C<sub>6</sub>H<sub>8</sub>N<sub>2</sub> (P2<sub>1</sub>/c, monoclinic) (at a pressure of 6 GPa) was studied in rVV10 (remark: without LO-TO splitting), where its top optical phonon equals 3108 cm-1.

Li<sub>2</sub>MgSnS<sub>4</sub> (I-4, tetragonal) was studied in MACE-MPA-0 (machine-learned potential) (remark: without LO-TO splitting), where its top optical phonon equals 343 cm-1.

W2Ru7Co3 (Pm) was studied in SevenNet-0 (machine-learned potential) (remark: without LO-TO splitting), where its top optical phonon equals 273 cm-1.

Zr2AgAuZn4 (Amm2) was studied in MACE-MPA-0 (machine-learned potential) (remark: without LO-TO splitting), where its top optical phonon equals 188 cm-1.

C<sub>7</sub>H<sub>4</sub>Cl<sub>2</sub>Se (P2<sub>1</sub>/m, monoclinic) was studied in rVV10 (remark: without LO-TO splitting), where its top optical phonon equals 3119 cm-1.

FeCoNi<sub>4</sub> (P2<sub>1</sub>/m, monoclinic) was studied in PET-OMat-S (machine-learned potential) (remark: without LO-TO splitting), where its top optical phonon equals 277 cm-1.

MnRhNiZn (Pmmm) was studied in SevenNet-0 (machine-learned potential) (remark: without LO-TO splitting), where its top optical phonon equals 244 cm-1.

Within HSE, SrAuSe<sub>2</sub> (C2/m, monoclinic) (remark: doubtful: the cells may differ in a second way, such as a distortion that only some of them made, so their differences needn't come from the stated change; without LO-TO splitting) is found to have a top optical phonon of 210 cm-1.

ZrCo2P2 (P-3m1) was studied in MACE-MPA-0 (machine-learned potential) (remark: without LO-TO splitting), where its top optical phonon equals 374 cm-1.

TaRu<sub>4</sub>Ge<sub>3</sub> (I4/mmm, tetragonal) was studied in PET-OMat-S (machine-learned potential) (remark: without LO-TO splitting), where its top optical phonon equals 243 cm-1.

Within MACE-MPA-0 (machine-learned potential), Pt<sub>2</sub>TiTeSe<sub>5</sub> (Cm, monoclinic) (remark: doubtful: it relaxed to a cell whose proportions differ from the given one's by over 8%; without LO-TO splitting) is found to have a top optical phonon of 254 cm-1.

Within HSE06+D3, C2H6N4Se2 (P21/c) (at 4.5 GPa) (remark: without LO-TO splitting) is found to have a top optical phonon of 3443 cm-1.

Within PET-OMat-S+D3(BJ) (machine-learned potential), C<sub>7</sub>H<sub>5</sub>IO<sub>2</sub> (P2<sub>1</sub>, monoclinic) (remark: without LO-TO splitting) is found to have a top optical phonon of 3112 cm-1.

Within PET-MAD-S 1.6 (machine-learned potential), NbCu<sub>3</sub> (Fm-3m, cubic) (remark: without LO-TO splitting) is found to have a top optical phonon of 239 cm-1.

Mg<sub>3</sub>Cu<sub>3</sub>As<sub>4</sub> (P-43m, cubic) was studied in PET-OMat-S (machine-learned potential) (remark: without LO-TO splitting), where its top optical phonon equals 270 cm-1.

ZrPb2 (Fddd) was studied in SevenNet-l3i5 (machine-learned potential) (remark: without LO-TO splitting), where its top optical phonon equals 168 cm-1.